Simulation summary

orthorhombic Sc3RuZn2 (Cmmm); r²SCAN; unscreened plasma frequency: 3.51 eV; RMS Fermi velocity: 4.47 ×10⁵ m/s; λ × ρ_0: 19.2 ×10⁻¹⁶ Ω m²; minimum plasma energy ħω_p: 2.51 eV; maximum plasma frequency: 4.32 eV; resistivity–mean free path product along the best axis: 13.8 ×10⁻¹⁶ Ω m²
orthorhombic PdGe3Te4 (Imm2); r²SCAN+rVV10; unscreened plasma frequency: 4.27 eV; RMS Fermi velocity: 7.85 ×10⁵ m/s; λ × ρ_0: 22.1 ×10⁻¹⁶ Ω m²; minimum plasma energy ħω_p: 3.62 eV; maximum plasma frequency: 5.16 eV; resistivity–mean free path product along the best axis: 15.5 ×10⁻¹⁶ Ω m²
Li8Nd7Ge10 (Cmmm); r²SCAN; unscreened plasma frequency: 1.90 eV; RMS Fermi velocity: 4.36 ×10⁵ m/s; λ × ρ_0: 63.8 ×10⁻¹⁶ Ω m²; minimum plasma energy ħω_p: 1.15 eV; maximum plasma frequency: 2.49 eV; resistivity–mean free path product along the best axis: 39.6 ×10⁻¹⁶ Ω m²
orthorhombic ScGa2 (Cmmm); r²SCAN; unscreened plasma frequency: 4.84 eV; RMS Fermi velocity: 6.30 ×10⁵ m/s; λ × ρ_0: 14.3 ×10⁻¹⁶ Ω m²; minimum plasma energy ħω_p: 4.34 eV; maximum plasma frequency: 5.65 eV; resistivity–mean free path product along the best axis: 10.9 ×10⁻¹⁶ Ω m²
orthorhombic W5CrIr6 (Immm); r²SCAN; unscreened plasma frequency: 4.59 eV; RMS Fermi velocity: 5.23 ×10⁵ m/s; λ × ρ_0: 13.2 ×10⁻¹⁶ Ω m²; minimum plasma energy ħω_p: 3.84 eV; maximum plasma frequency: 5.64 eV; resistivity–mean free path product along the best axis: 8.65 ×10⁻¹⁶ Ω m²
tetragonal Fe6RhIr (P4/mmm); r²SCAN; unscreened plasma frequency: 5.28 eV; RMS Fermi velocity: 6.88 ×10⁵ m/s; λ × ρ_0: 13.9 ×10⁻¹⁶ Ω m²; minimum plasma energy ħω_p: 5.24 eV; maximum plasma frequency: 5.36 eV; resistivity–mean free path product along the best axis: 13.3 ×10⁻¹⁶ Ω m²
tetragonal La2CrC2 (P42/mnm); r²SCAN; unscreened plasma frequency: 1.54 eV; RMS Fermi velocity: 2.51 ×10⁵ m/s; λ × ρ_0: 60.6 ×10⁻¹⁶ Ω m²; minimum plasma energy ħω_p: 0.85 eV; maximum plasma frequency: 1.79 eV; resistivity–mean free path product along the best axis: 47.0 ×10⁻¹⁶ Ω m²
monoclinic AgCuO2 (P2/m); r²SCAN+U; unscreened plasma frequency: 2.62 eV; RMS Fermi velocity: 3.11 ×10⁵ m/s; λ × ρ_0: 23.9 ×10⁻¹⁶ Ω m²; minimum plasma energy ħω_p: 1.10 eV; maximum plasma frequency: 3.66 eV; resistivity–mean free path product along the best axis: 12.2 ×10⁻¹⁶ Ω m²
tetragonal Y4Ag3 (I4/mmm); r²SCAN; unscreened plasma frequency: 3.21 eV; RMS Fermi velocity: 3.88 ×10⁵ m/s; λ × ρ_0: 20.2 ×10⁻¹⁶ Ω m²; minimum plasma energy ħω_p: 2.17 eV; maximum plasma frequency: 3.62 eV; resistivity–mean free path product along the best axis: 16.0 ×10⁻¹⁶ Ω m²
orthorhombic Ca2AgZn3 (Fmmm); r²SCAN; unscreened plasma frequency: 5.12 eV; RMS Fermi velocity: 7.22 ×10⁵ m/s; λ × ρ_0: 14.8 ×10⁻¹⁶ Ω m²; minimum plasma energy ħω_p: 4.80 eV; maximum plasma frequency: 5.28 eV; resistivity–mean free path product along the best axis: 13.7 ×10⁻¹⁶ Ω m²
orthorhombic SrCu5Au7 (Imm2); r²SCAN; unscreened plasma frequency: 4.89 eV; RMS Fermi velocity: 7.50 ×10⁵ m/s; λ × ρ_0: 16.7 ×10⁻¹⁶ Ω m²; minimum plasma energy ħω_p: 4.28 eV; maximum plasma frequency: 5.21 eV; resistivity–mean free path product along the best axis: 15.4 ×10⁻¹⁶ Ω m²
monoclinic Sr3Au4Al2 (C2/m); r²SCAN; unscreened plasma frequency: 3.30 eV; RMS Fermi velocity: 4.25 ×10⁵ m/s; λ × ρ_0: 22.2 ×10⁻¹⁶ Ω m²; minimum plasma energy ħω_p: 2.55 eV; maximum plasma frequency: 4.07 eV; resistivity–mean free path product along the best axis: 15.1 ×10⁻¹⁶ Ω m²
cubic FeCoRuAl (F-43m); r²SCAN; unscreened plasma frequency: 4.11 eV; RMS Fermi velocity: 3.78 ×10⁵ m/s; λ × ρ_0: 12.5 ×10⁻¹⁶ Ω m²; transport spin polarization: 43 %
orthorhombic EuPdPb2 (Cmcm); r²SCAN; unscreened plasma frequency: 3.46 eV; RMS Fermi velocity: 5.16 ×10⁵ m/s; λ × ρ_0: 22.5 ×10⁻¹⁶ Ω m²; minimum plasma energy ħω_p: 3.01 eV; maximum plasma frequency: 3.75 eV; resistivity–mean free path product along the best axis: 20.0 ×10⁻¹⁶ Ω m²
Cu4Zn3Ga2 (R-3m); r²SCAN; unscreened plasma frequency: 7.85 eV; RMS Fermi velocity: 11.4 ×10⁵ m/s; λ × ρ_0: 9.30 ×10⁻¹⁶ Ω m²; minimum plasma energy ħω_p: 7.40 eV; maximum plasma frequency: 8.07 eV; resistivity–mean free path product along the best axis: 8.98 ×10⁻¹⁶ Ω m²
hexagonal Ca2Ag (P-62m); r²SCAN; unscreened plasma frequency: 3.53 eV; RMS Fermi velocity: 4.39 ×10⁵ m/s; λ × ρ_0: 18.4 ×10⁻¹⁶ Ω m²; minimum plasma energy ħω_p: 3.22 eV; maximum plasma frequency: 4.09 eV; resistivity–mean free path product along the best axis: 14.6 ×10⁻¹⁶ Ω m²